Computed values

When Mg6CdZnO8 [P4/mmm] (+2% uniaxial strain along [001]) is calculated with GLLB-SC, the directional harmonic mean hole mass ⟨1/mh*⟩⁻¹ is 0.695 m_e.
When CdZn5S6 [No. 156] (at 1.5 GPa) is calculated with r²SCAN, the directional harmonic mean hole mass ⟨1/mh*⟩⁻¹ is 0.625 m_e.
We ran r²SCAN on K2ClBr [No. 166] (remark: doubtful) and found that its directional harmonic mean hole mass ⟨1/mh*⟩⁻¹ is 1.823 m_e.
When a 2D form of WMoSe4 (biaxially strained in plane by +2%) is calculated with SCAN, the directional harmonic mean hole mass ⟨1/mh*⟩⁻¹ is 0.471 m_e.
We ran revPBE on Al4PAs3 [No. 25] (remark: doubtful) and found that its directional harmonic mean hole mass ⟨1/mh*⟩⁻¹ is 0.264 m_e.
When GaAlAs2 [Cm] is calculated with r²SCAN+D3(BJ), the directional harmonic mean hole mass ⟨1/mh*⟩⁻¹ is 0.244 m_e.
When HfWO5 [Pmn21] is calculated with GGA-PBE (remark: doubtful), the directional harmonic mean hole mass ⟨1/mh*⟩⁻¹ is 4.103 m_e.
We ran LDA on ZnSn3O4 [No. 99] and found that its directional harmonic mean hole mass ⟨1/mh*⟩⁻¹ is 0.955 m_e.